According to PET-OMAD-S (machine-learned potential), tetragonal CuAl3Sb2Te2 (P-4m2, #115) has a formation energy per atom of -0.2 eV per atom.